{"formula": "ZrRuGa", "sg": "P-62m", "xc": "PET-OMat-S (machine-learned potential)", "heat of formation [eV/atom]": -0.61}
{"formula": "cubic perovskite BaMoO3", "sg": "Pm-3m", "case": "under uniaxial strain of +1% in the [001] direction, other dimensions fixed", "xc": "r2SCAN", "lowest zone-centre optic mode frequency (negative when imaginary) [cm-1]": 141.0}
{"formula": "Ta3MoW4", "sg": "P4/mmm", "xc": "r2SCAN", "room-temperature resistivity [μΩ-cm]": 4.9}
{"formula": "VZrS3Te", "sg": "P3m1", "xc": "LDA", "density of states N(E) averaged over approximately E_F ± 0.2 eV [states/eV per atom]": 0.481, "spin polarization P close to the Fermi level [%]": 67.33, "largest on-site spin moment [μB]": 1.113}
{"formula": "scrutinyite (PbO2)", "case": "[001], [100] shear strain component = +1.2%", "xc": "r2SCAN", "strain energy E_s [meV/atom]": 0.334, "tangential stress [GPa]": 0.651}
{"formula": "CsNaMg2As2", "sg": "P4mm", "xc": "PET-OMat-S (machine-learned potential)", "heat of formation [eV/atom]": -0.62}
{"formula": "Cd4SnSe3Te2", "sg": "R3m", "case": "in the unit cell of Pb4SnSe3Te2", "xc": "HSE06", "remark": "doubtful: a control may not isolate what it is meant to, or may not be quite as described", "computed minimum vertical band gap [eV]": 0.801}
{"formula": "In2CoNiSb2", "sg": "R3m", "case": "biaxially strained by +0.5% in the (10-10) plane", "xc": "PBEsol", "density of states N(E) averaged over approximately E_F ± 0.2 eV [states/eV per atom]": 0.364, "strain energy E_s [meV/atom]": 0.479, "half-trace of the in-plane stress tensor (compression negative) [GPa]": 0.770}
{"formula": "C15 HfV2", "sg": "Fd-3m", "xc": "PBEsol+DMFT", "largest paramagnetic-state d-shell local moment at long times [μB]": 0.512, "largest instantaneous d-shell moment m_inst [μB]": 1.962, "effective mass enhancement": 1.319}
{"formula": "Sc2GaAlN4", "sg": "P4/mmm", "case": "biaxially strained by -2.4% in the (001) plane", "xc": "r2SCAN", "strain energy E_s [meV/atom]": 18.18, "half-trace of the in-plane stress tensor (compression negative) [GPa]": -12.22}
{"formula": "Ba2Nb2O7", "sg": "C2/m", "case": "at a pressure of 8 GPa", "xc": "r2SCANh", "computed band gap E_g [eV]": 4.52}
{"formula": "SrPb5Se6", "sg": "C2/m", "xc": "PBEsol", "remark": "without LO-TO splitting", "highest-frequency Γ mode without LO–TO splitting [cm-1]": 146}
{"formula": "Mg4GeSe5", "sg": "I4/m", "xc": "PET-OMAD-S (machine-learned potential)", "mean atomic volume [Å³ per atom]": 20.5}
{"formula": "Ti7Ge", "sg": "Pm-3", "xc": "MACE-MPA-0 (machine-learned potential)", "lowest zone-centre optic mode frequency (negative when imaginary) [cm-1]": 102.2}
{"formula": "WCu5", "sg": "Cmmm", "xc": "r2SCAN", "mean atomic volume [Å³ per atom]": 12.3}
{"formula": "AgGa3As2Se2", "sg": "P-4m2", "case": "-1.2% biaxial strain in the (110) plane", "xc": "PET-MAD-S 1.6+D3(BJ) (machine-learned potential)", "mean atomic volume [Å³ per atom]": 23.2}
{"formula": "Sr3VAsO8", "sg": "R3m", "xc": "PBE0", "computed band gap E_g [eV]": 6.33}
{"formula": "TaNiCu2", "sg": "P4mm", "xc": "MACE-MPA-0 (machine-learned potential)", "remark": "doubtful: it relaxed to a cell whose proportions differ from the given one's by over 8%; without LO-TO splitting", "highest-frequency Γ mode without LO–TO splitting [cm-1]": 211}
{"formula": "HfZrGe", "sg": "P4/nmm", "xc": "r2SCAN", "density of states N(E) averaged over approximately E_F ± 0.2 eV [states/eV per atom]": 0.610}
{"formula": "GaRh3", "sg": "I4/mmm", "xc": "PET-OMAD-S (machine-learned potential)", "heat of formation [eV/atom]": -0.35}
{"formula": "NiZnSn2O6", "sg": "R3", "xc": "PBEsol", "heat of formation [eV/atom]": -1.40}
{"formula": "GaAlNSb", "sg": "R3m", "xc": "r2SCAN+SOC", "heat of formation [eV/atom]": -0.29}
{"formula": "VPt3", "sg": "Pm-3m", "case": "-3% uniaxial strain along [001]", "xc": "WC", "density of states N(E) averaged over approximately E_F ± 0.2 eV [states/eV per atom]": 1.091, "mean carrier speed at the Fermi energy [10⁵ m/s]": 2.475, "spin polarization P close to the Fermi level [%]": 73.67, "largest on-site spin moment [μB]": 1.407, "observed": "unstrained VPt3 (phase not stated): ordered moment 1 μB (for V, 1.7 K, atomically ordered)"}
{"formula": "Hg6SSe4Te", "sg": "P3m1", "xc": "PET-MAD-S 1.6 (machine-learned potential)", "heat of formation [eV/atom]": -0.23}